Relaxed structures from a DFT study of Ca on Y's site next to Zr on Y's site in Y2O3 (Ia-3)

They can include metastable forms and reference structures, such as a clean host or a free molecule. Learned potentials proposed many of the starting structures, and made any amorphous part.

A periodic cell (CaO96Y62Zr, charge +1, net moment 1 μB), relaxed in HSE06:
160
Lattice="0 -10.5872 -10.5872 10.5872 0 10.5872 -10.5872 -10.5872 0" pbc="T T T"
O -1.602 -11.869 -9.43
O -4.124 -14.266 -9.315
O -6.576 -17.043 -8.988
Y -7.939 -18.525 -7.944
Y -4.948 -15.891 -7.942
Y -2.654 -13.232 -7.933
Y -0.345 -10.586 -7.941
O -6.568 -14.71 -6.898
O -4.027 -11.738 -6.889
O 1.272 -9.429 -6.897
O -6.435 -19.57 -6.573
O -1.16 -12.189 -6.563
O -4.164 -17.417 -6.508
O -8.983 -17.148 -6.457
O -1.608 -9.314 -6.455
O -3.698 -14.583 -6.438
Y -5.302 -13.224 -5.633
Y 0.002 -7.939 -5.646
Y -7.939 -15.534 -5.296
Y -2.647 -10.927 -5.297
Y 2.647 -10.238 -5.294
Y -2.756 -16.174 -5.208
Y -5.303 -18.522 -4.944
Y -0.002 -13.226 -4.95
O -3.692 -19.902 -4.137
O -1.179 -17.461 -4.094
O -6.907 -17.145 -4.12
O -1.622 -14.584 -4.105
O 1.602 -11.853 -4.13
O -3.686 -9.312 -4.122
O -6.449 -14.274 -4.016
O -4.135 -12.181 -3.989
O 1.145 -8.985 -4.017
O -1.158 -6.905 -4.021
O -9.315 -14.717 -3.685
O 1.264 -14.717 -3.696
O -1.265 -11.73 -3.694
O 4.014 -9.429 -3.686
O -4.043 -17.04 -3.628
Y -0.346 -15.874 -2.654
Y -2.64 -7.932 -2.655
Y -2.655 -18.544 -2.643
Y -5.654 -15.87 -2.626
Y -7.934 -13.234 -2.646
Y -2.62 -13.204 -2.627
Y 2.65 -13.235 -2.644
Y -4.929 -10.573 -2.637
Y 0.348 -10.599 -2.645
Y 5.636 -10.591 -2.649
Y 2.638 -7.942 -2.646
Y -0.343 -5.291 -2.643
O -1.269 -20.02 -1.611
O 1.274 -17.044 -1.618
O -4.021 -14.675 -1.604
O -6.535 -11.741 -1.596
O 4.018 -11.746 -1.603
O 1.265 -6.456 -1.596
O -1.343 -9.516 -1.522
O -1.15 -14.278 -1.269
O -9.422 -12.196 -1.263
O 1.157 -12.198 -1.274
O 6.454 -8.982 -1.271
O 4.126 -6.898 -1.26
O -1.16 -3.696 -1.258
O -1.602 -17.149 -1.182
O 3.691 -14.619 -1.162
O 6.896 -11.858 -1.159
O 1.575 -9.32 -1.157
O -4.045 -9.017 -1.223
O -1.6 -6.583 -1.163
O -6.891 -14.602 -1.139
O -3.606 -11.765 -1.079
Y -0.001 -18.529 -0.351
Y -5.285 -13.217 -0.335
Y 5.295 -13.236 -0.343
Y -0.011 -7.947 -0.332
Y 2.643 -16.227 0.001
Y -2.648 -15.53 -0.006
Y -7.935 -10.928 0.004
Y 2.638 -10.936 0.001
Zr -2.64 -10.215 0.009
Y 7.938 -10.245 0
Y 2.654 -5.648 -0.01
Y -2.664 -4.971 0.009
Y -0.005 -13.226 0.34
Y -5.286 -7.937 0.339
Y 5.293 -7.943 0.349
Y -0.002 -2.64 0.339
O 1.595 -14.606 1.146
O -1.695 -11.785 1.07
O -3.744 -6.558 1.131
O 1.618 -4.013 1.149
O -6.884 -9.318 1.163
O 3.674 -9.314 1.162
O -1.226 -9.079 1.178
O 6.896 -6.56 1.151
O 1.152 -17.483 1.264
O -4.142 -14.277 1.266
O -6.451 -12.191 1.273
O 4.123 -12.188 1.268
O 9.426 -8.985 1.265
O 1.144 -6.911 1.274
O -3.984 -9.586 1.44
O -1.278 -14.689 1.598
O 1.238 -11.746 1.598
O 6.559 -9.429 1.602
O 4.011 -6.457 1.617
O -1.269 -4.176 1.636
O 1.273 -1.155 1.602
Y 0.341 -15.875 2.643
Y -2.672 -13.223 2.639
Y 2.64 -13.236 2.644
Y -5.635 -10.598 2.638
Y -0.369 -10.571 2.642
Y 4.946 -10.589 2.642
Ca -2.721 -8.008 2.647
Y 2.645 -7.954 2.647
Y 7.941 -7.939 2.643
Y 5.636 -5.295 2.647
Y 0.427 -5.233 2.607
Y 2.662 -2.626 2.651
O -4.023 -11.732 3.694
O 1.282 -9.447 3.689
O 9.314 -6.447 3.685
O -1.298 -6.272 3.712
O 4.019 -4.139 3.691
O 1.156 -14.277 4.02
O -1.163 -12.197 3.989
O 4.132 -8.98 4.026
O 6.452 -6.895 4.024
O 1.18 -3.667 4.021
O 3.687 -11.855 4.131
O 1.511 -6.563 4.143
O 6.9 -4.015 4.126
O 3.697 -1.264 4.132
O -1.543 -9.324 4.172
Y 0.03 -8.029 5.003
Y 5.297 -2.645 4.953
Y -2.64 -10.926 5.294
Y 2.669 -10.261 5.297
Y 7.944 -5.637 5.29
Y 2.643 -4.942 5.302
Y -0.001 -13.236 5.632
Y 5.297 -7.938 5.637
O 3.68 -6.57 6.439
O 1.611 -11.86 6.458
O 8.985 -4.026 6.452
O 1.162 -8.998 6.569
O 4.13 -3.694 6.56
O 6.454 -1.608 6.566
O -1.265 -11.751 6.892
O 4.037 -9.433 6.908
O 6.568 -6.462 6.907
Y 4.95 -5.292 7.941
Y 7.939 -2.651 7.944
Y 0.346 -10.608 7.952
Y 2.658 -7.943 7.951
O 6.563 -4.141 8.982
O 4.153 -6.921 9.308
O 1.607 -9.321 9.427

A periodic cell (CaO96Y62Zr), relaxed in HSE06:
160
Lattice="0 -10.5872 -10.5872 10.5872 0 10.5872 -10.5872 -10.5872 0" pbc="T T T"
O -1.601 -11.854 -9.43
O -4.129 -14.257 -9.321
O -6.578 -17.048 -8.983
Y -7.935 -18.53 -7.94
Y -4.944 -15.894 -7.944
Y -2.649 -13.236 -7.943
Y -0.347 -10.588 -7.942
O -6.567 -14.711 -6.902
O -4.027 -11.737 -6.89
O 1.27 -9.429 -6.895
O -6.441 -19.581 -6.571
O -1.157 -12.188 -6.561
O -4.191 -17.428 -6.527
O -8.983 -17.149 -6.454
O -3.685 -14.59 -6.451
O -1.609 -9.314 -6.451
Y -5.293 -13.234 -5.64
Y 0.003 -7.941 -5.646
Y -2.656 -16.231 -5.306
Y -7.935 -15.533 -5.297
Y -2.645 -10.933 -5.298
Y 2.651 -10.242 -5.294
Y -5.289 -18.514 -4.95
Y -0.001 -13.241 -4.949
O -3.691 -19.903 -4.132
O -6.907 -17.146 -4.125
O -1.61 -14.599 -4.119
O 1.603 -11.858 -4.129
O -3.683 -9.314 -4.124
O -1.161 -17.49 -4.004
O -6.448 -14.275 -4.021
O -4.134 -12.185 -3.994
O 1.143 -8.988 -4.017
O -1.156 -6.906 -4.023
O -4.027 -17.04 -3.657
O -9.314 -14.717 -3.688
O 1.27 -14.726 -3.689
O -1.267 -11.738 -3.693
O 4.013 -9.431 -3.685
Y -2.638 -7.935 -2.653
Y -2.649 -18.527 -2.645
Y -5.638 -15.877 -2.641
Y -0.349 -15.886 -2.648
Y -7.934 -13.231 -2.649
Y -2.623 -13.225 -2.642
Y 2.65 -13.242 -2.646
Y -4.928 -10.576 -2.641
Y 0.347 -10.604 -2.647
Y 5.638 -10.586 -2.65
Y 2.644 -7.94 -2.647
Y -0.342 -5.291 -2.645
O -1.267 -20.02 -1.602
O 1.275 -17.043 -1.605
O -4.022 -14.681 -1.599
O -6.533 -11.742 -1.598
O 4.018 -11.746 -1.604
O 1.266 -6.457 -1.6
O -1.342 -9.517 -1.532
O -1.157 -14.275 -1.266
O -9.418 -12.192 -1.272
O 1.156 -12.2 -1.274
O 6.449 -8.985 -1.265
O 4.129 -6.896 -1.267
O -1.155 -3.693 -1.275
O 3.692 -14.621 -1.158
O 6.899 -11.856 -1.16
O 1.577 -9.323 -1.161
O -4.045 -9.019 -1.228
O -1.598 -6.581 -1.165
O -1.605 -17.147 -1.147
O -6.891 -14.602 -1.145
O -3.606 -11.772 -1.086
Y 0 -18.529 -0.347
Y -5.288 -13.22 -0.337
Y 5.296 -13.234 -0.347
Y -0.008 -7.949 -0.336
Y 2.647 -16.233 0.003
Y -2.648 -15.528 0.001
Y -7.94 -10.935 0.003
Y 2.639 -10.936 0.001
Zr -2.642 -10.217 0.014
Y 7.939 -10.241 -0.001
Y 2.64 -5.639 0.002
Y -2.66 -4.959 0.007
Y -0.007 -13.224 0.341
Y -5.28 -7.94 0.344
Y 5.291 -7.941 0.345
Y -0.003 -2.652 0.345
O 1.594 -14.608 1.146
O -1.699 -11.791 1.07
O -3.753 -6.544 1.107
O -6.888 -9.323 1.166
O 3.686 -9.319 1.152
O -1.22 -9.09 1.163
O 6.896 -6.559 1.159
O 1.601 -4.027 1.158
O 1.154 -17.485 1.271
O -4.145 -14.276 1.269
O -6.459 -12.202 1.272
O 4.121 -12.19 1.267
O 9.427 -8.979 1.272
O 1.133 -6.921 1.273
O -3.984 -9.591 1.433
O -1.276 -14.69 1.604
O 1.237 -11.749 1.596
O 6.561 -9.426 1.607
O 4.017 -6.45 1.603
O -1.273 -4.134 1.6
O 1.27 -1.158 1.604
Y 0.344 -15.876 2.643
Y -2.672 -13.222 2.642
Y 2.64 -13.231 2.647
Y -5.636 -10.603 2.636
Y -0.372 -10.561 2.648
Y 4.943 -10.588 2.645
Y 2.644 -7.94 2.65
Y 7.938 -7.94 2.644
Y 5.634 -5.294 2.647
Y 2.64 -2.655 2.647
Ca -2.654 -7.93 2.656
Y 0.331 -5.301 2.662
O -4.026 -11.738 3.693
O 1.274 -9.432 3.668
O -1.239 -6.407 3.747
O 9.315 -6.447 3.686
O 4.025 -4.134 3.691
O 1.158 -14.279 4.021
O -1.161 -12.209 3.988
O 4.138 -8.982 4.025
O 6.452 -6.894 4.027
O 1.16 -3.688 4.027
O 3.685 -11.854 4.131
O 1.626 -6.566 4.13
O 6.901 -4.017 4.128
O 3.689 -1.271 4.13
O -1.55 -9.352 4.166
Y -0.02 -7.933 4.942
Y 5.293 -2.643 4.952
Y -2.636 -10.919 5.29
Y 2.644 -10.236 5.289
Y 7.943 -5.638 5.29
Y 2.648 -4.952 5.292
Y 0 -13.233 5.631
Y 5.294 -7.94 5.64
O 1.61 -11.858 6.449
O 8.985 -4.027 6.447
O 3.697 -6.566 6.454
O 1.168 -8.984 6.562
O 4.138 -3.692 6.566
O 6.451 -1.606 6.566
O -1.264 -11.75 6.889
O 4.039 -9.432 6.907
O 6.573 -6.463 6.909
Y 0.349 -10.586 7.935
Y 2.645 -7.943 7.937
Y 4.951 -5.296 7.945
Y 7.942 -2.646 7.939
O 6.565 -4.133 8.977
O 4.154 -6.922 9.314
O 1.609 -9.32 9.43

A periodic cell (CaO96Y62Zr, charge -1, net moment 1 μB), relaxed in HSE06:
160
Lattice="0 -10.5872 -10.5872 10.5872 0 10.5872 -10.5872 -10.5872 0" pbc="T T T"
O -1.623 -11.855 -9.422
O -4.141 -14.279 -9.322
O -6.579 -17.036 -8.985
Y -0.34 -10.595 -7.951
Y -7.97 -18.514 -7.94
Y -4.954 -15.873 -7.942
Y -2.646 -13.232 -7.942
O -6.571 -14.717 -6.899
O -4.029 -11.742 -6.895
O 1.25 -9.415 -6.892
O -6.498 -19.576 -6.623
O -4.157 -17.421 -6.554
O -1.163 -12.188 -6.564
O -8.996 -17.142 -6.449
O -3.69 -14.595 -6.449
O -1.614 -9.312 -6.445
Y -5.295 -13.233 -5.639
Y -0.011 -7.939 -5.636
Y -2.643 -16.222 -5.295
Y -7.94 -15.536 -5.285
Y -2.645 -10.934 -5.294
Y 2.642 -10.234 -5.302
Y -5.224 -18.607 -4.995
Y 0.006 -13.248 -4.961
O -6.892 -17.166 -4.156
O 1.618 -11.857 -4.158
O -1.604 -14.61 -4.135
O -3.688 -9.317 -4.127
O -3.638 -19.911 -4.042
O -1.148 -17.481 -4.016
O -6.45 -14.281 -4.023
O -4.138 -12.191 -4.025
O 1.157 -8.98 -4.022
O -1.164 -6.897 -4.016
O -4.014 -17.058 -3.692
O -9.321 -14.717 -3.687
O 1.273 -14.714 -3.668
O -1.27 -11.741 -3.689
O 4.036 -9.438 -3.712
Y -5.633 -15.895 -2.657
Y -2.646 -13.238 -2.651
Y 2.652 -13.231 -2.657
Y 0.345 -10.585 -2.65
Y 2.66 -7.935 -2.66
Y -2.636 -18.524 -2.628
Y -0.339 -15.879 -2.647
Y -7.937 -13.234 -2.633
Y -4.947 -10.592 -2.645
Y 5.652 -10.588 -2.647
Y -2.65 -7.94 -2.639
Y -0.347 -5.286 -2.639
O -1.252 -20.017 -1.583
O 1.275 -17.042 -1.604
O -4.019 -14.724 -1.612
O -6.556 -11.75 -1.593
O 4.026 -11.743 -1.602
O -1.276 -9.437 -1.601
O 1.266 -6.462 -1.61
O -1.158 -14.275 -1.275
O -9.415 -12.193 -1.277
O 1.159 -12.19 -1.279
O -4.141 -8.984 -1.261
O 4.14 -6.904 -1.278
O -1.171 -3.685 -1.272
O 3.687 -14.609 -1.16
O -3.68 -11.863 -1.17
O 6.899 -11.856 -1.168
O 1.603 -9.32 -1.16
O 6.455 -8.984 -1.249
O -1.607 -6.567 -1.153
O -1.586 -17.149 -1.145
O -6.885 -14.604 -1.144
Y 5.297 -13.234 -0.353
Y 0.008 -18.534 -0.341
Y -5.283 -13.211 -0.317
Y -0.011 -7.949 -0.333
Y 2.644 -16.221 -0.003
Y -2.651 -15.545 -0.008
Y -7.906 -10.927 0.048
Y 2.649 -10.934 -0.004
Y -2.662 -10.254 0.005
Y 7.941 -10.24 0.007
Y 2.634 -5.634 0.005
Y -2.649 -4.954 0.008
Y 0.003 -13.236 0.335
Y 5.291 -7.941 0.349
Y -5.306 -7.945 0.357
Y 0.02 -2.642 0.352
O -1.597 -11.868 1.14
O 1.549 -4.06 1.108
O 1.607 -14.608 1.159
O 3.691 -9.324 1.158
O -3.707 -6.597 1.17
O 6.901 -6.576 1.156
O 1.15 -17.475 1.269
O -4.136 -14.308 1.26
O 4.137 -12.196 1.27
O -6.269 -12.011 1.322
O -6.857 -9.335 1.264
O -1.208 -8.999 1.281
O 9.427 -8.977 1.276
O 1.16 -6.929 1.27
O 1.251 -1.104 1.55
O -1.265 -14.734 1.585
O 1.271 -11.747 1.598
O -4.108 -9.507 1.604
O 6.562 -9.432 1.614
O 4.021 -6.457 1.603
O -1.292 -4.135 1.611
Y 0.341 -15.871 2.65
Y -2.65 -13.254 2.62
Y 2.644 -13.231 2.649
Y -0.347 -10.591 2.645
Y 4.945 -10.588 2.649
Y 2.645 -7.942 2.647
Y 7.938 -7.942 2.649
Y 0.341 -5.286 2.642
Ca 2.663 -2.631 2.636
Y -2.726 -8.015 2.731
Y 5.629 -5.297 2.656
Zr -5.606 -10.518 2.751
O -4.084 -11.803 3.539
O 1.284 -9.444 3.685
O -1.291 -6.481 3.694
O 9.314 -6.447 3.691
O 4.057 -4.169 3.739
O 1.149 -14.264 4.022
O -1.197 -12.191 4.008
O 4.142 -8.985 4.028
O 6.453 -6.902 4.03
O 3.686 -11.857 4.136
O -1.547 -9.331 4.147
O 1.612 -6.581 4.13
O 6.92 -4.026 4.13
O 1.112 -3.744 4.055
O 3.816 -1.133 4.107
Y 0.006 -7.939 4.948
Y 5.277 -2.656 4.906
Y -2.745 -10.887 5.211
Y 2.647 -10.241 5.297
Y 7.938 -5.639 5.296
Y 2.639 -4.94 5.27
Y -0.022 -13.211 5.637
Y 5.292 -7.938 5.645
O 1.606 -11.857 6.45
O 3.688 -6.564 6.458
O 8.983 -4.022 6.451
O 6.443 -1.598 6.523
O 1.166 -8.984 6.574
O 4.135 -3.674 6.565
O -1.279 -11.728 6.887
O 4.028 -9.432 6.902
O 6.561 -6.452 6.904
Y 0.347 -10.597 7.944
Y 2.649 -7.942 7.943
Y 4.941 -5.287 7.934
Y 7.943 -2.631 7.919
O 6.561 -4.133 8.978
O 4.137 -6.9 9.325
O 1.641 -9.313 9.457

A periodic cell (CaO96Y62Zr, charge +1, net moment 1 μB), relaxed in DD-r2SCAN (26.7% exact exchange):
160
Lattice="0 -10.5661 -10.5661 10.5661 0 10.5661 -10.5661 -10.5661 0" pbc="T T T"
O -1.6 -11.844 -9.411
O -4.116 -14.24 -9.296
O -6.561 -17.01 -8.969
Y -7.924 -18.489 -7.927
Y -4.939 -15.862 -7.924
Y -2.647 -13.207 -7.917
Y -0.343 -10.565 -7.925
O -6.554 -14.682 -6.884
O -4.019 -11.716 -6.876
O 1.269 -9.41 -6.882
O -6.424 -19.532 -6.558
O -4.155 -17.385 -6.491
O -1.157 -12.165 -6.549
O -8.965 -17.114 -6.444
O -3.689 -14.557 -6.425
O -1.606 -9.296 -6.441
Y -5.291 -13.198 -5.62
Y 0.002 -7.923 -5.632
Y -7.923 -15.505 -5.285
Y -2.642 -10.905 -5.286
Y 2.641 -10.22 -5.282
Y -2.758 -16.141 -5.188
Y -5.294 -18.487 -4.934
Y -0.002 -13.2 -4.941
O -3.685 -19.864 -4.127
O -1.182 -17.425 -4.089
O -6.894 -17.112 -4.11
O -1.621 -14.555 -4.097
O 1.599 -11.831 -4.121
O -3.678 -9.295 -4.113
O -6.436 -14.246 -4.008
O -4.127 -12.158 -3.981
O 1.141 -8.968 -4.007
O -1.155 -6.892 -4.013
O -9.296 -14.688 -3.677
O 1.261 -14.69 -3.689
O -1.263 -11.707 -3.685
O 4.005 -9.412 -3.677
O -4.038 -17.009 -3.616
Y -2.647 -18.508 -2.638
Y -5.643 -15.839 -2.618
Y -0.344 -15.845 -2.65
Y -7.918 -13.208 -2.639
Y -2.615 -13.177 -2.62
Y 2.644 -13.21 -2.639
Y -4.921 -10.553 -2.631
Y 0.345 -10.578 -2.638
Y 5.622 -10.571 -2.642
Y -2.634 -7.918 -2.649
Y 2.632 -7.927 -2.639
Y -0.341 -5.281 -2.638
O -1.265 -19.981 -1.607
O 1.271 -17.011 -1.615
O -4.013 -14.646 -1.601
O -6.522 -11.718 -1.593
O 4.01 -11.724 -1.599
O 1.262 -6.444 -1.592
O -1.339 -9.499 -1.518
O -1.148 -14.25 -1.266
O -9.402 -12.173 -1.26
O 1.154 -12.174 -1.271
O 6.441 -8.965 -1.267
O 4.117 -6.886 -1.256
O -1.157 -3.689 -1.255
O -1.6 -17.115 -1.178
O 3.684 -14.591 -1.159
O 6.883 -11.836 -1.156
O 1.571 -9.301 -1.152
O -4.035 -9 -1.218
O -1.597 -6.57 -1.16
O -6.877 -14.573 -1.135
O -3.599 -11.743 -1.076
Y -0.001 -18.492 -0.347
Y -5.274 -13.19 -0.332
Y 5.284 -13.211 -0.339
Y -0.012 -7.931 -0.328
Y 2.639 -16.194 0.002
Y -2.643 -15.502 -0.005
Y -7.919 -10.906 0.005
Y 2.633 -10.913 0.002
Zr -2.635 -10.197 0.009
Y 7.922 -10.227 0.002
Y 2.649 -5.636 -0.009
Y -2.656 -4.964 0.011
Y -0.005 -13.199 0.338
Y -5.274 -7.923 0.339
Y 5.281 -7.928 0.347
Y -0.003 -2.635 0.338
O 1.592 -14.577 1.144
O -1.691 -11.761 1.069
O -3.731 -6.549 1.135
O 6.882 -6.547 1.15
O 1.618 -4.004 1.146
O -6.871 -9.3 1.161
O 3.666 -9.296 1.162
O -1.228 -9.06 1.177
O 1.15 -17.448 1.263
O -4.134 -14.248 1.264
O -6.437 -12.167 1.272
O 4.115 -12.165 1.266
O 9.407 -8.966 1.263
O 1.143 -6.897 1.272
O -3.979 -9.571 1.438
O -1.276 -14.66 1.597
O 1.235 -11.721 1.596
O 6.546 -9.411 1.6
O 4.002 -6.444 1.615
O -1.264 -4.167 1.634
O 1.27 -1.153 1.6
Y 0.338 -15.844 2.638
Y -2.666 -13.196 2.634
Y 2.634 -13.21 2.64
Y -5.623 -10.577 2.635
Y 4.937 -10.568 2.638
Y -0.366 -10.548 2.637
Ca -2.727 -8.004 2.645
Y 2.639 -7.936 2.646
Y 7.924 -7.924 2.639
Y 5.623 -5.284 2.642
Y 0.431 -5.218 2.597
Y 2.658 -2.619 2.647
O -4.015 -11.709 3.687
O 1.278 -9.428 3.685
O 9.296 -6.434 3.678
O -1.311 -6.261 3.685
O 4.011 -4.132 3.684
O 1.154 -14.249 4.013
O -1.16 -12.171 3.982
O 4.123 -8.962 4.019
O 6.439 -6.882 4.017
O 1.177 -3.659 4.013
O 3.68 -11.832 4.123
O 1.503 -6.549 4.133
O 6.887 -4.007 4.118
O 3.69 -1.262 4.126
O -1.542 -9.302 4.165
Y 5.286 -2.641 4.946
Y 0.032 -8.013 4.999
Y -2.635 -10.903 5.285
Y 2.663 -10.243 5.288
Y 7.928 -5.624 5.28
Y 2.636 -4.938 5.291
Y -0.001 -13.21 5.619
Y 5.287 -7.923 5.625
O 1.608 -11.837 6.446
O 3.673 -6.559 6.428
O 8.967 -4.018 6.44
O 4.121 -3.688 6.547
O 1.161 -8.981 6.558
O 6.441 -1.605 6.554
O -1.262 -11.727 6.88
O 4.029 -9.415 6.896
O 6.555 -6.45 6.894
Y 0.344 -10.587 7.938
Y 2.653 -7.929 7.936
Y 4.942 -5.283 7.925
Y 7.923 -2.647 7.929
O 6.55 -4.134 8.965
O 4.146 -6.908 9.291
O 1.604 -9.303 9.41

A periodic cell (CaO96Y62Zr), relaxed in DD-r2SCAN (26.7% exact exchange):
160
Lattice="0 -10.5661 -10.5661 10.5661 0 10.5661 -10.5661 -10.5661 0" pbc="T T T"
O -1.599 -11.83 -9.41
O -4.121 -14.229 -9.302
O -6.564 -17.014 -8.964
Y -7.919 -18.492 -7.923
Y -4.935 -15.863 -7.927
Y -2.643 -13.21 -7.926
Y -0.345 -10.567 -7.925
O -6.554 -14.682 -6.888
O -4.019 -11.714 -6.876
O 1.267 -9.41 -6.881
O -6.43 -19.542 -6.556
O -4.182 -17.397 -6.514
O -1.156 -12.164 -6.547
O -8.965 -17.115 -6.441
O -3.678 -14.561 -6.437
O -1.606 -9.296 -6.438
Y -5.282 -13.208 -5.627
Y 0.003 -7.925 -5.632
Y -2.652 -16.199 -5.295
Y -7.919 -15.504 -5.286
Y -2.641 -10.909 -5.286
Y 2.644 -10.224 -5.283
Y -5.279 -18.478 -4.941
Y -0.002 -13.214 -4.94
O -3.684 -19.865 -4.123
O -6.893 -17.112 -4.116
O -1.608 -14.571 -4.11
O 1.599 -11.834 -4.12
O -3.676 -9.296 -4.114
O -1.159 -17.456 -3.996
O -6.435 -14.246 -4.012
O -4.127 -12.161 -3.986
O 1.14 -8.969 -4.008
O -1.154 -6.893 -4.014
O -9.295 -14.688 -3.68
O 1.267 -14.697 -3.68
O -1.266 -11.715 -3.684
O 4.004 -9.413 -3.677
O -4.019 -17.006 -3.649
Y -2.644 -18.49 -2.639
Y -0.347 -15.855 -2.642
Y -5.625 -15.845 -2.635
Y -7.918 -13.204 -2.643
Y -2.62 -13.198 -2.636
Y 2.644 -13.216 -2.64
Y -4.921 -10.555 -2.634
Y 0.343 -10.582 -2.64
Y 5.625 -10.565 -2.643
Y -2.633 -7.92 -2.647
Y 2.638 -7.925 -2.64
Y -0.34 -5.28 -2.64
O -1.265 -19.98 -1.598
O 1.272 -17.009 -1.601
O -4.014 -14.652 -1.595
O -6.521 -11.718 -1.594
O 4.009 -11.723 -1.6
O 1.263 -6.444 -1.596
O -1.34 -9.499 -1.527
O -1.156 -14.246 -1.263
O -9.4 -12.167 -1.268
O 1.153 -12.176 -1.271
O 6.435 -8.967 -1.262
O 4.121 -6.883 -1.264
O -1.153 -3.685 -1.272
O 3.684 -14.592 -1.155
O 6.885 -11.833 -1.157
O 1.574 -9.304 -1.158
O -4.036 -9.002 -1.222
O -1.595 -6.568 -1.163
O -1.602 -17.113 -1.144
O -6.878 -14.573 -1.142
O -3.599 -11.748 -1.083
Y -0.001 -18.493 -0.343
Y -5.278 -13.193 -0.334
Y 5.285 -13.208 -0.343
Y -0.009 -7.933 -0.332
Y 2.642 -16.199 0.004
Y -2.643 -15.499 0.001
Y -7.925 -10.911 0.004
Y 2.634 -10.912 0.002
Zr -2.638 -10.197 0.015
Y 7.923 -10.222 0
Y 2.635 -5.626 0.003
Y -2.654 -4.952 0.008
Y -0.008 -13.198 0.34
Y -5.269 -7.926 0.344
Y 5.28 -7.925 0.344
Y -0.003 -2.646 0.343
O 1.591 -14.578 1.145
O -1.696 -11.767 1.069
O -3.743 -6.533 1.107
O -6.875 -9.305 1.164
O 3.678 -9.3 1.15
O -1.221 -9.07 1.161
O 6.882 -6.545 1.157
O 1.598 -4.019 1.156
O 1.152 -17.451 1.269
O -4.136 -14.247 1.267
O -6.446 -12.177 1.271
O 4.113 -12.166 1.265
O 9.408 -8.961 1.27
O 1.131 -6.907 1.27
O -3.976 -9.572 1.433
O -1.274 -14.661 1.602
O 1.234 -11.725 1.594
O 6.548 -9.408 1.605
O 4.009 -6.437 1.601
O -1.27 -4.125 1.598
O 1.267 -1.156 1.602
Y 0.341 -15.844 2.639
Y -2.667 -13.195 2.637
Y 2.634 -13.205 2.642
Y -5.623 -10.581 2.632
Y 4.935 -10.567 2.64
Y -0.371 -10.539 2.643
Y 2.639 -7.924 2.645
Y 7.922 -7.924 2.639
Y 5.621 -5.284 2.642
Y 2.635 -2.649 2.643
Ca -2.651 -7.915 2.651
Y 0.328 -5.29 2.657
O -4.019 -11.715 3.686
O 1.271 -9.413 3.661
O -1.239 -6.395 3.737
O 9.297 -6.434 3.679
O 4.017 -4.126 3.685
O 1.156 -14.251 4.013
O -1.159 -12.184 3.981
O 4.13 -8.964 4.017
O 6.438 -6.881 4.02
O 1.157 -3.68 4.02
O 3.677 -11.831 4.123
O 1.622 -6.552 4.122
O 6.887 -4.009 4.12
O 3.681 -1.269 4.123
O -1.55 -9.332 4.157
Y -0.02 -7.917 4.934
Y 5.282 -2.638 4.945
Y -2.632 -10.896 5.28
Y 2.638 -10.217 5.279
Y 7.927 -5.625 5.281
Y 2.642 -4.944 5.282
Y -0.001 -13.207 5.619
Y 5.283 -7.925 5.627
O 1.607 -11.834 6.437
O 3.689 -6.552 6.442
O 8.967 -4.019 6.435
O 1.165 -8.965 6.549
O 4.13 -3.684 6.554
O 6.438 -1.604 6.554
O -1.262 -11.726 6.876
O 4.03 -9.413 6.894
O 6.56 -6.45 6.896
Y 0.346 -10.565 7.92
Y 2.639 -7.927 7.922
Y 4.943 -5.286 7.93
Y 7.926 -2.641 7.925
O 6.551 -4.125 8.96
O 4.145 -6.91 9.296
O 1.606 -9.301 9.411
